DFT results

According to GFN1-xTB (tight binding), w-BN in P6_3mc, hexagonal has an energy relative to the Fmm2 structure of -92.73 meV/atom.